Calculated properties

amorphous Al2O3 with 7.2 OH per nm², surface O atom (bonded to H and 2 Al, and to Hf of the adsorbate; donating an H bond to O; 1.2 Å below the adsorbate-free surface's top heavy atom) beside intact adsorbed Hf(NEtMe)4, coverage 0.45 per nm² by r²SCAN+rVV10 (remark: one small patch, and a learned potential made the glass; the surface is metastable, as it has a lower form; at best metastable, as a reacted form is lower) → interatomic distance between bonded O and H atoms 1.00 angstrom, shortest O–Al bond length 1.91 angstrom, length of the longest oxygen–aluminum bond 1.96 angstrom, O–Hf(ads) bond length 2.57 angstrom, H···O hydrogen-bond length (as donor) 1.67 angstrom
OH-terminated α-cristobalite SiO2(101) with 4.9 OH nm⁻² as single silanols, reaction O-AlMeCl* + H → O-AlCl(CH2)* + H2 (hydrogen abstraction by a radical; following O-H* + AlMe2Cl → O-AlMeCl* + CH4; the grafted Al is bonded to one O and one OH of the surface), in-plane supercell area of 1.63 nm² by r²SCAN+rVV10 (remark: not checked against measurements) → activation energy from the adsorbed state 0.16 eV, energy of the transition state with respect to the infinitely separated reactants 0.08 eV, back-reaction barrier from the surface-bound products 0.36 eV, overall activation energy (maximum energy increase from any state to any later state, including desorption) 0.16 eV
SiO2/4H-SiC(11-20), Si vacancy (charge +1; spin moment 1 μB; 0.7 Å into the 4H-SiC from the interface; nearest its centre are C at 0.4 Å, O at 1.4 Å and C at 1.6 Å) in a stack by PBEsol on HSE06 geometries (remark: atoms' shifts narrowly missed their lab check; one small model of the interface; includes a wider rearrangement of the stack; atoms move off their sites) → initial-state C 1s binding energy shift due to the defect, for a single atom 0.4 Å from the defect centre 1.79 eV, initial-state O 1s binding energy shift due to the defect, for a single atom 1.4 Å from the defect centre 1.02 eV, initial-state C 1s binding energy shift due to the defect, for a single atom 1.6 Å from the defect centre 1.23 eV, initial-state C 1s binding energy shift due to the defect, for a single atom 1.8 Å from the defect centre 1.07 eV, initial-state O 1s binding energy shift due to the defect, for a single atom 2.4 Å from the defect centre 0.27 eV, initial-state Si 2p binding energy shift due to the defect, for a single atom 2.8 Å from the defect centre 0.47 eV
surface step Al(N(CH3)2)2* + CuCl* → Al(N(CH3)2)2Cl* + Cu* at θ-CuAl2 (101), Al/Cu termination by harmonic transition-state theory on optB88-vdW//rev-vdW-DF2 (remark: the same calculation in rev-vdW-DF2 missed its lab check on barriers) → log10 k_fwd (s⁻¹ per site, unit coverages) at 200 °C 13.0, log10 k_fwd (s⁻¹ per site, unit coverages) at 300 °C 13.1, log10 k_fwd (s⁻¹ per site, unit coverages) at 400 °C 13.1, log10 of the reverse rate constant in s⁻¹ at 300 °C, per site at unit coverages 7.1
3C-SiC (F-43m) with Mg on 3.12% of the C sites (1.5×10²¹ cm⁻³), periodic array of neutral dopants, at the undoped r2SCAN lattice, site symmetry 3m, no spin-orbit coupling by r2SCAN (remark: not checked against measurements; another form is close in energy, and other methods may prefer it) → relative valence-band velocity after folding correction, at a hole filling of one per dopant 0.93, Bloch character retained by the unfolded valence band at the energy to which one hole per dopant would empty it 71 %, Mg share of the valence band at the Fermi level for one hole per dopant 0.2 %, valence-band character on the replaced host atom in the undoped crystal at the one-hole-per-dopant Fermi level 2.3 %
rutile GeO2 (P42/mnm) with H on 2.08% of the O sites (1.5×10²¹ cm⁻³), periodic array of neutral dopants, at the undoped r2SCAN lattice, no spin-orbit coupling by TASK on r²SCAN geometries (remark: not checked against measurements; the band is ill-defined, so it's taken as rigid; the Fermi level is uncertain; dopant states pin the Fermi level, so the carrier count is an estimate) → height of the Fermi level above the conduction band bottom 0.693 eV
amorphous phase of In-Ga-Zn-O with 2:3:1 cation stoichiometry, O atom (bonded to 2 In and 2 Ga at 1.82 to 2.59 Å), quenched structure 8, no defects by r2SCAN (remark: such values missed their lab check; a learned potential made the glass) → ¹⁷O quadrupole coupling constant (C_Q) -4.15 MHz, ηQ 0.53
gas-phase dissociative ionization e⁻ + InH(NMe2)2 → In(NMe2)2 + H⁺ + 2 e⁻ by CCSD(T)//ωB97X-D3(BJ) (remark: not checked against measurements) → thermodynamic threshold energy at 0 K 16.57 eV
the reaction Al(iPr-amd)(CH3)* → Al(CH3)* + iPr-amd* on Al/Cu-terminated η2-CuAl(001) (axes b < c < a), iPr-amd: N,N'-diisopropylacetamidinate by r²SCAN+rVV10//rev-vdW-DF2 (remark: this method puts whole depositions too far uphill) → reaction energy at infinite separation of the adsorbed species 0.54 eV
ZnTe [F-43m], vanadium (V, which isn't a vacancy) on Zn's site, with the pure elements as reservoirs by HSE06 (remark: a hybrid suits this metal reservoir poorly; not checked against measurements) → defect formation energy with EF halfway between the VBM and CBM 0.23 eV, most stable charge state with the Fermi level at midgap 0.00 e, charge-state +1 formation energy (EF at the VB maximum) -0.33 eV, charge-state 0 formation energy (EF at the VB maximum) 0.23 eV, charge-state -1 formation energy (EF at the VB maximum) 2.45 eV
4H-carborundum, Mo-on-Si substitution, 4H polytype, charge 0, spin 1, on the quasi-cubic site of Si, about C3v symmetry, nucleus: C with 3 Si at 1.86 to 1.87 Å and 1 Mo at 2.02 Å, 2.02 Å from the atom with the most spin, mean of 3 alike by r²SCAN on HSE06 geometries → Voronoi spin population of the atom 0.037 electrons
missing O atom near the interface of SiO2 on a relaxed Si0.25Ge0.75(001) substrate, 0.1 Å into the Si0.25Ge0.75 from interface 1, total charge 0, reaction: Si-Si + HF → Si-F + H-Si by RPBE (remark: one path at one site in one model; an end point may not be fully relaxed; the path dips below its end; not checked against measurements) → final-state energy on the reaction path, measured from the unreacted neutral site and isolated HF 0.60 eV
GaN(0001), with H on three in four of the top Ga atoms, recoil ejection of N from the surface, T = 0 K, cell area A = 1.05 nm², E_recoil = 11.93 eV, outward and ⊥ surface, N bound to 4 substrate Ga atoms, height −2.31 Å relative to the topmost atom, single trajectory by r²SCAN molecular dynamics → instantaneous restoring force experienced by N at time 50.73 fs 0.71 eV/Å, instantaneous restoring force experienced by N at time 67.12 fs 0.50 eV/Å, instantaneous restoring force experienced by N at time 87.45 fs 0.18 eV/Å
CH2* → CH* + H* on Al/Ru-terminated RuAl(110) by harmonic transition-state theory on r²SCAN+rVV10//rev-vdW-DF2 (remark: the same calculation in rev-vdW-DF2 missed its lab check on barriers; the slab's lower magnetic state isn't used) → decadic logarithm of the forward rate coefficient in s⁻¹ at 200 °C 12.1, decadic logarithm of the forward rate coefficient in s⁻¹ at 300 °C 12.3, decadic logarithm of the forward rate coefficient in s⁻¹ at 400 °C 12.4, log10 of the reverse rate constant in s⁻¹ at 300 °C, per site at unit coverages 4.3
bare Si0.5Ge0.5(100) slab with surface dimers buckled in a p(2 × 2) pattern, surface Si atom (bonded to Si and Ge, and to O of the adsorbate; 0.7 Å below the adsorbate-free surface's top heavy atom) beside adsorbed atomic O, θ = 0.82 nm⁻² by r²SCAN on r²SCAN+rVV10 geometries (remark: one random arrangement of the alloy; a bond of the surface opens) → Bader charge on Si in the ground state 0.77 e
InP(110) (clean surface), Cl atom (bonded to Si, and to In of the surface) of intact adsorbed SiMe3Cl, θ = 0.68 nm⁻² by HSE06 ΔSCF on r²SCAN+rVV10 geometries (remark: its lab check passed, but had no case like this) → Cl 2p3/2 core-level binding energy (CLBE, from the surface's pre-adsorption vacuum level, aligned to one measured peak) 204.86 eV